Calculated properties

PtNiCuS4 (Imma) | r2SCAN | m(Cu) -0.03 μB | m(Ni) 0.90 μB
CrLi5Br8 (Cmmm) | r2SCAN+U | m(Cr) 2.93 μB
ZrFe5Ga7 (Imm2) | r2SCAN | m(Zr) -0.13 μB
BaEuGa4O8 (Imm2) | r2SCAN | m(Eu) 6.65 μB
Ga2Ru3Mn (Cmmm) | r2SCAN | m(Mn) 3.31 μB
TiCe2Cs2S6 (C2/m) | r2SCAN+rVV10 | m(Ce) 0.92 μB | m(Ti) 0.13 μB
K2UPuO6 (Fm-3m) | r2SCAN | m(U) 0.06 μB | m(Pu) 3.52 μB
Nb3IrRb2O12 (R-3m) | r2SCAN | m(Ir) 0.74 μB
anti-ThCr2Si2-type BiCe2O2 (I4/mmm) | r2SCAN | m(Ce) 0.79 μB
PuSr2KBr8 (P2/m) | r2SCAN+U | m(Pu) 4.81 μB
SrNpF6 (Fm-3m) | r2SCAN+U | m(Np) 2.58 μB
CoLa2F8 (C2/m) | r2SCAN+U | m(Co) 2.60 μB
AlFe8Hf3 (R3m) | r2SCAN | m(Al) -0.15 μB
NpAgNa2Se4 (P2/m) | r2SCAN | m(Ag) -0.18 μB | m(Np) 3.02 μB
IrNi5 (C2/m) | r2SCAN | m(Ir) 0.83 μB
Ag3RhF7 (Cm) | r2SCAN | m(Rh) 0.22 μB
Cu2PtFe (I-4m2) | r2SCAN | m(Fe) 3.31 μB | m(Pt) 0.31 μB
IrO9Se3 (Cc) | r2SCAN+rVV10 | m(Ir) 0.31 μB
Cs3U3SnS8 (R-3m) | r2SCAN+rVV10 | m(U) 2.15 μB
Co6Mn5V (Cmmm) | r2SCAN | m(V) -1.08 μB
MgFe3Rh4 (Pmmm) | r2SCAN | m(Mg) -0.05 μB
Cu2NiTi3(PO4)6 (P1) | r2SCAN+U | m(Ni) -1.72 μB
Pd13Fe (C2/m) | r2SCAN | m(Fe) 3.54 μB
Mo4GaSe4S4 (F-43m) | r2SCAN | m(Mo) 0.17 μB
Al2CrTa3C2 (P3m1) | r2SCAN | m(Cr) 2.01 μB
ordered Ba0.5Sr0.5Ga (Amm2) | r2SCAN | m(Ba) 0.04 μB
Ni6MnZr (P4/mmm) | r2SCAN | m(Zr) -0.09 μB | m(Mn) 3.71 μB
C20H24CuN2O4 (P-1) | r2SCAN+rVV10 | m(N) 0.05 μB | m(Cu) 0.65 μB
TcCrSrO6 (P312) | r2SCAN | m(Cr) 2.03 μB | m(Tc) 0.43 μB
SnCrMgLaO6 (Pc) | r2SCAN+U | m(Cr) 2.41 μB
Na2CuP4O12 (C2/c) | r2SCAN+U | m(Cu) 0.77 μB
NpIn2TlI6 (R3) | r2SCAN+U | m(Np) 3.87 μB